triclinic LiAlMo2O8 (P-1) was studied in HSEsol, where its calculated smallest valence-to-conduction band separation at the same k-point equals 5.35 eV, its calculated fundamental gap including spin–orbit effects equals 5.26 eV, its D_calc equals 4.02 g/cm3 and its energy relative to competing phases equals 2 meV/atom. In experiments on LiAlMo2O8 (P-1), the density is 3.81 g/cm³ (single crystal, X-ray density, X-ray diffraction).

Within HSE06, orthorhombic Sr2La2O5 (Cmcm) is found to have a calculated smallest valence-to-conduction band separation at the same k-point of 4.63 eV, a calculated fundamental gap including spin–orbit effects of 4.53 eV, a D_calc of 5.65 g/cm3 and an energy relative to competing phases of 63 meV/atom.

Within r²SCAN, the (111) surface of La5Ni2Al3 (Cmcm) (no spin) is found to have an E_surf of 0.95 J/m2.

The (0001) facet of rhombohedral Mg2GaSbO6 (R3) was studied in r²SCAN (remark: may be polar), where its E_surf equals 1.44 J/m2.

Within r²SCAN, orthorhombic YRhGe2 (Cmcm) is found to have a magnetic moment per atom of 0.00 μB per atom.

Within Meep, on r²SCAN, rhombohedral CaTiAs2 (R-3m) is found to have a contrast for dense lines and spaces on the mask of 95.9 % and a mask's best-focus shift between two pitches of 7.0 nm.

Within HSE06, AgAsO2 (Pbca) (carriers: holes) is found to have a smallest eigenvalue of the HSE06 hole effective mass tensor of 3.50 m0, a HSE06-calculated hole mass m_h along the highest-mass direction of 20.11 m0, an assured DOS mass m_d* for holes from HSE06 of 5.85 m0, a valence band complexity factor N_v*K* from HSE06 of 2.1, an assured hole Fermi surface complexity factor (HSE06) of 1.5 and a minimum vertical separation between the two highest valence bands near the VBM (HSE06) of 0.00 eV.

Within r²SCAN+rVV10, the (100) facet of monoclinic As16S17 (P2) is found to have an E_surf of 0.14 J/m2.

orthorhombic perovskite GdGaO3 was studied in HSE06, on the structure from r²SCAN, of the electrons alone, at long wavelengths, where its HSE06 birefringence equals 0.028 and its n_HSE06 equals 2.042.

tetragonal Ba3Sn2 (P43212) was studied in r²SCAN's bands fitted to HSE06's (with spin-orbit coupling), where its band-gap energy of the bands employed, from HSE06 with spin-orbit coupling (SOC) equals 0.73 eV.

rhombohedral Nb8Fe (R-3) was studied in r²SCAN+rVV10, where its magnetic moment per atom equals 0.00 μB per atom.

AcIr3Ga2 (P6/mmm) was studied in r²SCAN, from the optical spectrum, where its ω_p,intra equals 5.62 eV.

Within r²SCAN, tetragonal Ta5Se4 (I4/m) is found to have an enthalpy of formation of -0.55 eV/atom.

Within r²SCAN, orthorhombic CoGe2 (Cmce) is found to have a cell volume per atom of 14.1 Å3/atom.

Within r²SCAN+U with independent particles and r²SCAN+U's gap, popovite (Cu5O2(AsO4)2) (gap: own, wavelength: 589, thickness: 30) is found to have a polarization-dependent absorption edge shift of 0.12 eV, an absorption coefficient at 589 nm of 1.01 per μm, a photovoltaic efficiency limit for an absorber thickness of 30 nm of 7.8 % and an IPA optical dielectric constant of 4.44.

trigonal Cs2TeO3 (P321) was studied in r²SCAN+rVV10, where its D_calc equals 4.76 g/cm3, its energy relative to competing phases equals -113 meV/atom and its cohesive energy equals 3.77 eV/atom.